DFT results

C12H11BrN2O (No. 2) | HSE06 hybrid DFT | calculated band-gap energy 4.03 eV
CdMgSSe (No. 156) | r2SCAN+rVV10 | conduction-band effective mass 0.20 mₑ